First-principles data

dilithium naphthalenedicarboxylate (C$_{12}$H$_6$Li$_2$O$_4$) (P2$_1$/c, No. 14), holes in the valence band by r²SCAN + spin-orbit coupling -> thermopower S with 1e+18 carriers/cm³ at 900 K 766 uV/K, thermopower S with 1e+19 carriers/cm³ at 900 K 568 uV/K, thermopower S with 1e+20 carriers/cm³ at 900 K 369 uV/K, thermopower S with 1e+21 carriers/cm³ at 900 K 163 uV/K
CaGa$_2$TeO$_6$ (C2/c, No. 15), holes in the valence band by HSE06 + spin-orbit coupling -> thermopower S with 1e+18 carriers/cm³ at 900 K 823 uV/K, thermopower S with 1e+19 carriers/cm³ at 900 K 625 uV/K, thermopower S with 1e+20 carriers/cm³ at 900 K 426 uV/K, thermopower S with 1e+21 carriers/cm³ at 900 K 225 uV/K
argutite (germanium dioxide), holes in the valence band by r²SCAN + spin-orbit coupling -> thermopower S with 1e+18 carriers/cm³ at 900 K 686 uV/K, thermopower S with 1e+19 carriers/cm³ at 900 K 488 uV/K, thermopower S with 1e+20 carriers/cm³ at 900 K 293 uV/K, thermopower S with 1e+21 carriers/cm³ at 900 K 127 uV/K
DyNiSb (F-43m), holes by DFT-HSE06 -> thermopower S with 1e+18 carriers/cm³ at 900 K 72 uV/K, thermopower S with 1e+19 carriers/cm³ at 900 K 197 uV/K, thermopower S with 1e+20 carriers/cm³ at 900 K 201 uV/K, thermopower S with 1e+21 carriers/cm³ at 900 K 71 uV/K